First-principles data

r2SCAN run on Sc4PdAgZn2(0001) (R-3m), a half layer of Ag termination above Sc finished: tensile surface stress averaged over directions = 1.4 N/m
r2SCAN run on HfVGe(001) (I4/mmm), Hf termination above Ge finished: tensile surface stress averaged over directions = -1.9 N/m
r2SCAN run on NbRhP(001) (Pnma), Nb termination above P finished: tensile surface stress averaged over directions = 2.6 N/m
r2SCAN run on GdB2 (P6/mmm), (0001) surface, ending in half a plane of Gd over 2 B finished: tensile surface stress averaged over directions = 3.8 N/m
r2SCAN run on LiAlCl4 (P21/c), (001) surface, ending in 2 Cl over Li finished: tensile surface stress averaged over directions = 0.0 N/m
r2SCAN run on BaSn(110) (Cmcm), Ba termination above Sn finished: tensile surface stress averaged over directions = 0.6 N/m
r2SCAN run on W3O7(PO4) (P212121), (001) surface plane, O termination above WO, O, O and WO finished: tensile surface stress averaged over directions = -1.2 N/m
r2SCAN run on Ba3Ga2Al3 (P63/mmc), (0001) surface, ending in half a plane of Ba over Ga finished: tensile surface stress averaged over directions = 0.6 N/m
r2SCAN+rVV10 run on C12H8FeN10(001) (C2/m), H termination above N finished: tensile surface stress averaged over directions = 0.1 N/m
r2SCAN run on Ni5Ge3(101) (C2/c), NiGe termination above Ni3Ge finished: tensile surface stress averaged over directions = 2.7 N/m
r2SCAN run on BeP2 (P41212), (101) surface, ending in BeP over P finished: tensile surface stress averaged over directions = 1.2 N/m
r2SCAN run on Sr2Mn3Sb2O2 (I4/mmm), (118) surface, ending in half a plane of Mn over SrSb finished: tensile surface stress averaged over directions = 0.4 N/m